DFT results

Calculations on tetragonal Co2Cu (space group P4/mmm) with WC yield a net spin moment of 1.18 μB/atom.
With DFT (PBEsol), we obtain for trigonal Mn3AuZn2 (space group P-3m1) a net spin moment of 1.73 μB/atom.
With optB86b-vdW+U, we obtain for Li2MnN2 (space group P-3m1) a net spin moment of 0.60 μB/atom.
Calculations on Ag2CoBi (space group Fm-3m) with DFT (PBEsol) yield a net spin moment of 0.35 μB/atom.